Computed values

| crystal | space group | functional | result |
|---|---|---|---|
| C₁₅H₁₄O₄S | #2 | r2SCAN + spin-orbit coupling | valence-band spin splitting 0.00 meV; linear-in-k valence-band spin-splitting parameter 0.00 eV Å; conduction band spin-splitting energy 0.00 meV; SOC-induced spin-splitting parameter α (conduction band) 0.00 eV Å |
| C₂₂H₁₂Cl₂ | #14 | r2SCAN+rVV10 | average Bader charge of C -0.01 e; average Bader charge of H 0.06 e; average Bader charge of Cl -0.26 e |
| cesium silver iron bromide (CsAgFe₂Br₈) | #147 | r2SCAN+U+rVV10 | Weiss temperature -66 K |
| vanadium oxide (V₆O₁₁) | #63 | hybrid DFT (HSE06) | theoretical bandgap 0.9 eV |